Calculated properties

When holes in the valence band of Cu<sub>2</sub>MoSe<sub>4</sub> (space group I-42m) is calculated with r2SCAN + spin-orbit coupling (remark: The undoped crystal's own electrons and holes change the coefficient by 10 μV/K or more up to 10¹⁸ per cm³ at 900 K, and the second set's often at heavier doping and lower temperature too. Those values hang on the gap, and on giving electrons and holes the same relaxation time. r2SCAN usually makes a gap too narrow. HSE06 gives these bands a gap of 1.51 eV), the S (600 K, doping 1e+18 cm⁻³) is 680 μV K⁻¹, the S (600 K, doping 1e+19 cm⁻³) is 483 μV K⁻¹, the S (600 K, doping 1e+20 cm⁻³) is 291 μV K⁻¹ and the S (600 K, doping 1e+21 cm⁻³) is 124 μV K⁻¹.
When BaPdIrO<sub>6</sub> (space group P312) is calculated with r2SCAN, the Δa/a (%) per 1% ΔV/V is 0.21 and the per cent change in c-axis length for a unit-cell volume change of 1 per cent is 0.59.
We ran r2SCAN on Rb3Nb(O2)4 (space group I-42m) and found that its NLO coefficient d<sub>powder</sub> is 0.67 pm/V, its largest nonlinear optical coefficient d with fundamental and second harmonic polarised in the same direction is 0.92 pm/V and its Miller δ is 0.144 pm/V.
When Sr<sub>2</sub>La<sub>2</sub>MgTi<sub>3</sub>O<sub>12</sub> (space group P1) is calculated with r2SCAN (remark: signs depend on the cell's orientation), the piezoelectric charge constant (d<sub>31</sub>) is -3.2 pC/N, the piezoelectric charge constant (d<sub>32</sub>) is 3.1 pC/N, the piezoelectric charge constant (d<sub>33</sub>) is -0.6 pC/N, the piezoelectric charge constant (d<sub>34</sub>) is -4.0 pC/N, the piezoelectric charge constant (d<sub>35</sub>) is -3.5 pC/N and the piezoelectric charge constant (d<sub>36</sub>) is -3.5 pC/N.
When CeB4O6(OH)2Cl (space group Cc) is calculated with r2SCAN+U, the formation energy per atom is -2.58 eV/atom.
We ran HSE06 + spin-orbit coupling on HgCdTeS (space group R3m) and found that its σ/τ (undoped, 300 K) is 0.32 ×10¹⁸ per Ω m s, its σ/τ (undoped, 600 K) is 1.1 ×10¹⁸ per Ω m s and its σ/τ (undoped, 900 K) is 2.1 ×10¹⁸ per Ω m s.
We ran r2SCAN + spin-orbit coupling on ZrRu<sub>3</sub>C (space group Pm-3m) (remark: The undoped crystal's own electrons and holes change the coefficient by 10 μV/K or more up to 10²¹ per cm³ at 300 K, up to 10²¹ at 600 K and up to 10²¹ at 900 K, and the second set's often at heavier doping and lower temperature too. Those values hang on the overlap, and on giving electrons and holes the same relaxation time. r2SCAN can close a real gap. HSE06 gives these bands no gap) and found that its σ/τ (undoped, 300 K) is 350 ×10¹⁸ per Ω m s, its σ/τ (undoped, 600 K) is 360 ×10¹⁸ per Ω m s and its σ/τ (undoped, 900 K) is 360 ×10¹⁸ per Ω m s.
When electrons in RbK₂PdF₅ (space group P4/mbm) is calculated with HSE06 + spin-orbit coupling (remark: The electrons are so heavy that they may hop rather than move in bands, which the calculation assumes), the S (300 K, doping 1e+18 cm⁻³) is -810 μV K⁻¹, the S (300 K, doping 1e+19 cm⁻³) is -612 μV K⁻¹, the S (300 K, doping 1e+20 cm⁻³) is -413 μV K⁻¹ and the S (300 K, doping 1e+21 cm⁻³) is -208 μV K⁻¹.
We ran r2SCAN+rVV10 on LiAgGa2Te4 (space group I-4) (at 300 K) and found that its cutoff frequency for 50% of the phonon heat transport in 100 nm grains is 32 cm^-1 and its cutoff frequency for 90% of the phonon heat transport in 100 nm grains is 77 cm^-1.
We ran r2SCAN on Ba3MoN4 (space group Pbca) and found that its static dielectric constant ε<sub>0</sub> is 15.9.
When holes in the valence band of Ba<sub>3</sub>In<sub>2</sub>O<sub>5</sub>Cl<sub>2</sub> (space group I4/mmm) is calculated with r2SCAN + spin-orbit coupling, the S (300 K, doping 1e+18 cm⁻³) is 562 μV K⁻¹, the S (300 K, doping 1e+19 cm⁻³) is 364 μV K⁻¹, the S (300 K, doping 1e+20 cm⁻³) is 167 μV K⁻¹ and the S (300 K, doping 1e+21 cm⁻³) is 25 μV K⁻¹.
We ran r2SCAN on Zn2InPN4 (space group Pmn21) and found that its dominant Raman mode frequency is 651 cm^-1, its integrated intensity of the strongest Raman line as a percentage of the total is 28, its scattering efficiency of the strongest Raman-active phonon is 180 ×10⁻⁹ per cm per sr, its combined scattering efficiency of all Raman-active modes is 640 ×10⁻⁹ per cm per sr and its orientationally averaged clamped-ion permittivity is 5.42.